DFT (PBEsol) gives the (100) surface of samarium nickel antimonide SmNi₂Sb₂ (P4/nmm) (4.4 Å film) (remark: not the ground state) a total magnetic moment per atom of 1.1 Bohr magnetons per atom.
DFT (r2SCAN) predicts that Ba₂LaO₃RuS₃ (Fmm2) has a total magnetic moment per atom of 0.3 Bohr magnetons per atom.
PBEsol+SOC predicts that Pt8Ni (I4/mmm) has a total magnetic moment per atom of 0.2 Bohr magnetons per atom.
TASK predicts that LiNbO3-type LiO₃U (112̄0) (10.8 Å film) has a total magnetic moment per atom of 0.2 Bohr magnetons per atom.
hybrid DFT (HSE06) predicts that gadolinium ditelluride (100) (P4/nmm) (6.6 Å film) has a total magnetic moment per atom of 2.4 Bohr magnetons per atom.
DFT (r2SCAN) predicts that nickel tantalate (001) (P4₂/mnm) (4.5 Å film) has a total magnetic moment per atom of 0.2 Bohr magnetons per atom.
DFT (PBEsol) gives BaO₆RhTe (112̄0) (P312) (5.2 Å film) a total magnetic moment per atom of 0.1 Bohr magnetons per atom.
EV93 gives the (110) surface of Fe₄Co₅ intermetallic (I4/mmm) (11.9 Å film) a total magnetic moment per atom of 2.2 Bohr magnetons per atom.
WC predicts that the (110) surface of TiVO4 (Pmma) (7.9 Å film) has a total magnetic moment per atom of 0.2 Bohr magnetons per atom.
DFT (r2SCAN) gives a (101) slab of Pt₃Ga intermetallic (about 9 Å thick, with Co for the outermost Pt) a total magnetic moment per atom of 0.5 Bohr magnetons per atom.
optB86b-vdW+SOC predicts that CmAs (001) (Fm3̄m) (5.8 Å film) has a total magnetic moment per atom of 3.3 Bohr magnetons per atom.
HSE12s predicts that the (101) surface of NiNbGe2 (P4/nmm) (10.1 Å film) has a total magnetic moment per atom of 0.4 Bohr magnetons per atom.